First-principles data

r²SCAN gives an O atom (bonded to 1 Ga and 3 Zn; 3.36 Å from the defect) at an O vacancy (charge 0; the missing O was bonded to 1 In, 1 Ga and 1 Zn; nearest metals Zn at 1.7 Å, In at 1.7 Å, Ga at 2.8 Å, In at 3.1 Å and Ga at 3.3 Å) in a-InGaZnO$_{4}$ (low density, 5.24 g/cc) (remark: such values missed their lab check; a learned potential made the glass) a ¹⁷O QCC (C_Q) of 1.00 MHz and an asymmetry parameter of the nuclear quadrupole interaction of 0.85.
PBEsol predicts that the band of the Si-O stretch of OH bonded to In and Si (mixed with the motion of the slab's own bonds; one mode per cell) at the reacting site after the step O-H* + InMe3 → O-InMe2* + CH4 on α-cristobalite SiO$_{2}$(101) slab bearing 4.9 single silanols (≡Si-OH) per square nanometer of surface (cell covering 1.6 square nanometres) (remark: not checked against measurements; the product may have lower forms; rough, from few k-points) has a per-cell infrared absorption intensity summed over x and y in the surface plane of 190 km/mol.
r²SCAN-D4//ωB97X-D3(BJ) predicts that the gas-phase dissociation AlH2(nBu) → AlH(nBu) + H (remark: not checked against measurements) has a bond dissociation energy D_0 of 3.44 eV.
r²SCAN+rVV10 with HSE06 band edges predicts that a Ta-for-Cd substitution ($\mathrm{Ta_{Cd}}$) in greenockite (cadmium monosulfide) (remark: an unsure finite-size correction) has a zero-phonon transition energy for electron capture by the q = +3 defect of 1.25 eV, a reorganization energy for electron capture by the q = +3 defect of 0.32 eV, a ⟨ħω⟩ (e⁻ capture, initial q = +3) of 35 meV, a HR factor S, lower limit (e⁻ capture, charge state +3) of 9.3, a classical activation energy for non-radiative electron capture by a centre of charge +3 of 0.67 eV and an emission FWHM at 300 K for electron capture in charge state +3 of 0.33 eV.
DD-PBE0 on HSE06 geometries gives a N–H defect pair ($\mathrm{N_{O}}$–$\mathrm{H_{i}}$) in alpha-aluminum(III) oxide (#167) (charge +1, spin 1/2, about C1 symmetry, nucleus: O with 4 Al at 1.86 to 1.99 Å, 2.74 Å from the atom with the most spin) an a$_{iso}$(¹⁷O) of -7.52 MHz, a ¹⁷O dipolar hyperfine coupling T (A∥ = a$_{iso}$ + 2T) of -7.08 MHz, a ¹⁷O quadrupole coupling constant of 2.14 MHz and a Voronoi spin population of the atom of 0.038 electrons.
r²SCAN on r²SCAN+rVV10 geometries gives an O atom (bonded to 3 Mo of the surface) of reacted CO2 (split into O (on Mo) and CO (on Mo)) on clean Mo(110) surface (0.89 nm⁻² coverage) (remark: other products may be lower) an atoms-in-molecules (AIM) charge on O in the ground state of -1.10 e, a final-state Bader charge of O, including the core-hole charge of -0.76 e and an extra electrons in the adsorbate's Bader volumes with the core hole relative to the ground state (overestimate of charge transfer) of 0.68.
harmonic transition-state theory on optB88-vdW//rev-vdW-DF2 gives the reaction CH3CH2CH2* → CH3CH2CH* + H* on Ru(10-11) (remark: the same calculation in rev-vdW-DF2 missed its lab check on barriers) a base-10 logarithm of the forward reaction rate constant in s⁻¹ at 200 °C of 9.5, a base-10 logarithm of the forward reaction rate constant in s⁻¹ at 300 °C of 10.2, a base-10 logarithm of the forward reaction rate constant in s⁻¹ at 400 °C of 10.7 and a log₁₀(k_−1/s⁻¹), reverse step, per site with θ = 1 for each reacting adsorbate, T = 300 °C of 5.1.
HSE06 ΔSCF on r²SCAN+rVV10 geometries gives a surface Hf atom (bonded to 6 O; 1.3 Å below the surface's top heavy atom; one of 2 alike) of bare amorphous HfO2 (remark: its lab check passed, but had no case like this; one small patch, and a learned potential made the glass; less sure for a transition metal in a compound) a binding energy offset of the hafnium 4f7/2 photoemission peak from the substrate's own peak of -0.45 eV.
r²SCAN + Landauer transport gives Sn substituting for Mo at the (112)[1-10] symmetric tilt grain boundary in C11b MoSi2 (2.44 solute atoms per nm²) (remark: this method missed its lab check on pure metals' clean boundaries; may not be converged; sensitive to the cell, as the crystal has few channels) a segregation-induced change in GB specific resistance of -4.5 fΩ m², an AR of 10.4 fΩ m², an average reflection probability R of 57.4 % and an areal Landauer conductance of 0.05538 ×10¹⁵ S/m².
HSE06 on r²SCAN geometries gives an O atom (bonded to 2 In, 1 Ga and 1 Zn; 2.67 Å from the defect) at an O vacancy holding one H (charge -1; as H on metal; the missing O was bonded to 2 Ga and 1 Zn; nearest metals Zn at 1.7 Å, Ga at 1.8 Å, Ga at 2.6 Å, Zn at 2.9 Å and In at 3.2 Å) in In-Ga-Zn oxide (amorphous, 2:1:2 metal atomic ratio) (remark: such values missed their lab check; a learned potential made the glass; it may ionize in a larger cell; metals trap two of the electrons, and in HSE06 such forms are almost never as stable as charge +1; includes a lasting rearrangement of the glass) a ¹⁷O QCC (C_Q) of 2.52 MHz.
rev-vdW-DF2 gives CH$_{2}$NCH$_{2}$* → CH$_{2}$NCH* + H* on Ir(111) a carbon-hydrogen distance in the activated complex (bond being broken) of 1.37 angstrom, a rigid-slab imaginary frequency at the first-order saddle point, given as a positive number of 460 cm-1, a net Bader charge of the adsorbate at the transition state of -0.11 e and a ZPE correction to E$_{a}$,fwd of -0.12 eV.
PBE0-D3(BJ)//ωB97X-D3(BJ) predicts that the gas-phase dissociative ionization e⁻ + nPrOH → nPr⁺ (rearranged) + OH + 2 e⁻ (parent molecule: 1-propanol) has a thermochemical threshold E$_{th}$(0 K) of 11.05 eV.
r²SCAN+rVV10 gives SiMe4 adsorbed on bare rutile TiO2(110) (coverage 0.87 per nm², intact) a closest bonding distance of adsorbate C to surface Ti of 2.95 angstrom.
r²SCAN+rVV10 predicts that lanthanum-doped wurtzite ZnO (8.33% of the cation sites) with 4.17% compensating cation vacancies (stress-free, Zn$_{42}$La$_{4}$O$_{48}$ SQS supercell, one configuration, monodomain) (remark: not checked against measurements) has a stiffness matrix element C11 of 177 GPa, a stiffness matrix element C12 of 110 GPa, a stiffness matrix element C13 of 98 GPa, a stiffness matrix element C33 of 195 GPa and a stiffness matrix element C44 of 30 GPa.
RPBE//r²SCAN+rVV10 predicts that the reaction SiHCl(g) + H* → SiH2Cl* (insertion in a surface bond) at a surface Si atom at a step's edge on H-terminated Si(001)-(2×1) stepped surface whose SB step edges are not rebonded (cell cross-section 4.73 nm² parallel to the surface) (remark: not checked against measurements) has a pre-reaction adsorption energy, negative when bound of -0.14 eV and a reaction energy from separated reactants to product of -1.54 eV.
r²SCAN + T-matrix and Boltzmann transport predicts that a H-for-Sb substitution ($\mathrm{H_{Sb}}$) in zinc blende gallium(III) antimonide (q = -2, off-site relaxation to a geometry resembling H_i + neighboring vacancy, w/o free-carrier scattering) (remark: this method missed its lab check on dopants that give free carriers; the defect's scattering is probably a little low; rough, as an atom is too loosely held to be harmonic) has a defect concentration giving Δκ$_{L}$/κ$_{L}$,0 = −10% at 300 K of 7.7e+17 cm^-3 and a defect concentration giving Δκ$_{L}$/κ$_{L}$,0 = −50% at 300 K of 1.5e+19 cm^-3.
HSE06 predicts that an interstitial Ru atom ($\mathrm{Ru_{i}}$) in cubic zinc monoselenide (remark: a lower state may be missing; less sure for a partly filled d or f shell; the host's gap may be too narrow; this method missed its lab check) has an ε(2+/+) − E$_{v}$ of 0.87 eV, an E$_{c}$ − ε(2+/+) of 1.55 eV, an ε(+/0) − E$_{v}$ of 1.60 eV and an E$_{c}$ − ε(+/0) of 0.83 eV.